{"formula": "SiHF3 on the Ni/Si-terminated NiSi(010) surface (b < a < c setting)", "xc": "optB88-vdW//rev-vdW-DF2", "remark": "the same calculation in rev-vdW-DF2 missed its lab check; some starts fell apart, so it may be short-lived", "adsorption energy ΔE_ads (exothermic negative) [eV]": -0.40, "ΔEf (vs. HF(g), SiH4(g), H2(g)) [eV]": -4.46}
{"formula": "C2H2 on an unpassivated Si(100) wafer surface, p(2×2) with buckled dimers", "case": "not dissociated, surface concentration 0.85E14 cm-2", "xc": "HSE06-D3//r2SCAN+rVV10", "remark": "the same calculation in r2SCAN+rVV10 missed its lab check", "adsorbate binding energy Eb (more negative = stronger binding) [eV]": -3.07}
{"formula": "H2O on unpassivated amorphous HfO2", "case": "not dissociated, surface concentration 0.84E14 cm-2", "xc": "HSE06-D3//r2SCAN+rVV10", "remark": "not checked against measurements; one small patch, and a learned potential made the glass; at best metastable, as a reacted form is lower in r2SCAN+rVV10", "adsorbate binding energy Eb (more negative = stronger binding) [eV]": -1.70}
{"formula": "C6H6 on Si-terminated C54 TiSi2(111) with 18.4 preadsorbed Si atoms per nm²", "case": "periodic surface cell of 1.36 square nanometres", "xc": "RPBE//rev-vdW-DF2", "remark": "the same calculation in rev-vdW-DF2 missed its lab check on clean surfaces; the surface itself rearranges; the layer rearranges into a lower form than its reference; an adsorbed state may be short-lived; the layer is metastable", "adsorption energy ΔE_ads (exothermic negative) [eV]": 0.42}
{"formula": "adsorbed CF3 on hydroxylated alpha-Al2O3(0001), 15.3 bridging OH/nm²", "case": "not dissociated, surface concentration 0.73E14 cm-2", "xc": "rev-vdW-DF2//r2SCAN+rVV10", "remark": "not checked against measurements", "adsorbate binding energy Eb (more negative = stronger binding) [eV]": -0.25}
{"formula": "benzene adsorbed on amorphous SiO2 with 2.1 OSiMe3 and 2.1 OH per nm²", "case": "not dissociated, surface concentration 0.69E14 cm-2", "xc": "rev-vdW-DF2//r2SCAN+rVV10", "remark": "not checked against measurements; one small patch, and a learned potential made the glass; the surface is metastable, as it has a lower form", "adsorbate binding energy Eb (more negative = stronger binding) [eV]": -0.39}
{"formula": "CH2CHNH2 adsorbed on Si-terminated NiSi2(111)", "xc": "r2SCAN+rVV10//rev-vdW-DF2", "remark": "the same calculation in rev-vdW-DF2 missed its lab check", "adsorption energy ΔE_ads (exothermic negative) [eV]": -1.25, "ΔEf (vs. CH4(g), NH3(g), H2(g)) [eV]": 1.88}
{"formula": "CF2 adsorbed on Ru(0001), with a full layer of H in fcc hollows", "case": "coverage 0.99 per nm², intact", "xc": "vdW-DF2", "remark": "not checked against measurements; at best metastable, as a reacted form is lower in r2SCAN+rVV10; a bond of the surface opens", "adsorbate binding energy Eb (more negative = stronger binding) [eV]": -1.03}
{"formula": "SiCl4 adsorbed at the bare (110) facet of GaAs", "case": "not dissociated, surface concentration 0.74E14 cm-2", "xc": "HSE06-D3//r2SCAN+rVV10", "remark": "the same calculation in r2SCAN+rVV10 missed its lab check; at best metastable, as a reacted form is lower in r2SCAN+rVV10", "adsorbate binding energy Eb (more negative = stronger binding) [eV]": -0.67}
{"formula": "CH3 adsorbate on Pt(111)", "xc": "r2SCAN+rVV10//rev-vdW-DF2", "remark": "the same calculation in rev-vdW-DF2 missed its lab check", "adsorption energy ΔE_ads (exothermic negative) [eV]": -2.24, "formation energy referenced to gas-phase CH4 and H2 [eV]": 0.10}
{"formula": "H2S adsorbate on a bare β-Si3N4(10-10) slab", "case": "not dissociated, surface concentration 0.76E14 cm-2", "xc": "RPA@PBEsol//r2SCAN+rVV10", "remark": "not checked against measurements", "adsorbate binding energy Eb (more negative = stronger binding) [eV]": -1.00}
{"formula": "N2H4 adsorbed on H-terminated 4H-SiC(0001), with one H on each top Si atom", "case": "not dissociated, surface concentration 1.02E14 cm-2", "xc": "HSE06-D3//r2SCAN+rVV10", "remark": "not checked against measurements", "adsorbate binding energy Eb (more negative = stronger binding) [eV]": -0.23}
{"formula": "H2S adsorbate on a bare β-Mo2N(001) slab", "case": "not dissociated, surface concentration 0.69E14 cm-2", "xc": "r2SCAN+rVV10", "remark": "this method missed its lab check; the surface is metastable, as it has a lower form; at best metastable, as a reacted form is lower in r2SCAN+rVV10; a bond of the surface opens", "adsorbate binding energy Eb (more negative = stronger binding) [eV]": -1.04}
{"formula": "CH4 adsorbate on Mo(110)", "xc": "rev-vdW-DF2", "remark": "this method missed its lab check", "adsorption energy ΔE_ads (exothermic negative) [eV]": -0.12}
{"formula": "HF on H-covered Co(0001) (θ_H = 1 ML, fcc hollows)", "case": "not dissociated, surface concentration 1.19E14 cm-2", "xc": "rev-vdW-DF2", "remark": "not checked against measurements", "adsorbate binding energy Eb (more negative = stronger binding) [eV]": -0.12}
{"formula": "atomic N adsorbed on hydroxylated wurtzite ZnO(0001), with 5.6 bridging OH per nm²", "case": "surface concentration 0.92E14 cm-2", "xc": "ωB97M-V//r2SCAN+rVV10", "remark": "not checked against measurements; the slab has an unscreened polarization field; a bond of the surface opens", "adsorbate binding energy Eb (more negative = stronger binding) [eV]": -1.58, "adsorption energy using one-half the total energy of free N2 as the zero [eV]": 3.43}
{"formula": "hexafluorobutadiene adsorbed on AlN(0001), with NH2 on three in four of the top Al atoms and NH3 on the rest", "case": "not dissociated, surface concentration 1.00E14 cm-2", "xc": "RPBE-D3//r2SCAN+rVV10", "remark": "not checked against measurements; the slab has an unscreened polarization field; at best metastable, as a reacted form is lower in r2SCAN+rVV10", "adsorbate binding energy Eb (more negative = stronger binding) [eV]": -0.34}
{"formula": "aniline adsorbed on bare monoclinic ZrO2(-111)", "case": "not dissociated, surface concentration 0.75E14 cm-2", "xc": "ωB97M-V//r2SCAN+rVV10", "adsorbate binding energy Eb (more negative = stronger binding) [eV]": -1.86}
{"formula": "CoCp(CO)2 adsorbed on bare bixbyite Y2O3(111)", "case": "not dissociated, surface concentration 0.52E14 cm-2", "xc": "rev-vdW-DF2//r2SCAN+rVV10", "remark": "not checked against measurements", "adsorbate binding energy Eb (more negative = stronger binding) [eV]": -1.66}
{"formula": "atomic Cl adsorbed on hydroxylated hexagonal La2O3(0001), with 10.0 OH per nm²", "case": "surface concentration 0.83E14 cm-2", "xc": "HSE06-D3//r2SCAN+rVV10", "remark": "not checked against measurements; one of several forms of this termination; the surface is metastable, as it has a lower form", "adsorbate binding energy Eb (more negative = stronger binding) [eV]": -2.35, "adsorption energy using one-half the total energy of free Cl2 as the zero [eV]": -1.04}
{"formula": "PH3 on Si0.5Ge0.5(100) whose Si–Ge dimers carry OH on Si and H on Ge, alternating sides along the row", "case": "not dissociated, surface concentration 0.82E14 cm-2", "xc": "rev-vdW-DF2//r2SCAN+rVV10", "remark": "not checked against measurements; one random arrangement of the alloy", "adsorbate binding energy Eb (more negative = stronger binding) [eV]": -0.32}
{"formula": "In(CH3)3/MgO(100) (clean surface)", "case": "not dissociated, surface concentration 0.71E14 cm-2", "xc": "ωB97M-V//r2SCAN+rVV10", "remark": "not checked against measurements", "adsorbate binding energy Eb (more negative = stronger binding) [eV]": -1.31}
{"formula": "WCl5 adsorbed on a free monolayer of h-BN", "case": "coverage 0.74 per nm², intact", "xc": "HSE06-D3//r2SCAN+rVV10", "remark": "not checked against measurements", "adsorbate binding energy Eb (more negative = stronger binding) [eV]": -0.59}
{"formula": "acetic acid (CH3COOH) on pristine RuO2(110)", "case": "not dissociated, surface concentration 0.85E14 cm-2", "xc": "vdW-DF2", "remark": "the same calculation in r2SCAN+rVV10 missed its lab check; at best metastable, as a reacted form is lower in r2SCAN+rVV10", "adsorbate binding energy Eb (more negative = stronger binding) [eV]": -1.44}
{"formula": "atomic N adsorbed on TiN(111), with a full layer of O in the places of the next N, and H on one O in three", "case": "surface concentration 1.08E14 cm-2", "xc": "RPA@PBEsol//r2SCAN+rVV10", "remark": "not checked against measurements; an idealized termination; a bond of the surface opens", "adsorbate binding energy Eb (more negative = stronger binding) [eV]": -4.53}
{"formula": "BiCl3 adsorbed on bare Cu(111)", "case": "coverage 1.14 per nm², intact", "xc": "r2SCAN+rVV10", "remark": "this method missed its lab check; at best metastable, as a reacted form is lower in r2SCAN+rVV10", "adsorbate binding energy Eb (more negative = stronger binding) [eV]": -0.70}
{"formula": "atomic H adsorbed on θ-TaN(0001), with a full layer of NH in the places of the next N", "case": "surface concentration 1.12E14 cm-2", "xc": "RPA@PBEsol//r2SCAN+rVV10", "remark": "not checked against measurements; an idealized termination", "adsorbate binding energy Eb (more negative = stronger binding) [eV]": -2.32}
{"formula": "SiBr2I2 adsorbate on TaSi2(10-12), Si-terminated", "xc": "optB88-vdW//rev-vdW-DF2", "remark": "the same calculation in rev-vdW-DF2 missed its lab check", "adsorption energy ΔE_ads (exothermic negative) [eV]": -0.73, "E_form using HBr, SiH4, HI and H2 gases as references [eV]": -3.63}
{"formula": "TiCl4 on the (111) face of fluorinated bixbyite In2O3 with 10.1 F/nm²", "case": "not dissociated, surface concentration 0.56E14 cm-2", "xc": "r2SCAN+rVV10", "remark": "not checked against measurements; distant slab atoms move, so it may depend on the cell's size; one of several forms of this termination; at best metastable, as a reacted form is lower in r2SCAN+rVV10; a bond of the surface opens", "adsorbate binding energy Eb (more negative = stronger binding) [eV]": -1.95}
{"formula": "RhCl(PF3)2 adsorbed on Cl-precovered Rh(111) with 6.4 Cl atoms per nm²", "case": "periodic surface cell of 1.57 square nanometres", "xc": "rev-vdW-DF2", "remark": "this method missed its lab check on clean surfaces", "adsorption energy ΔE_ads (exothermic negative) [eV]": -1.91}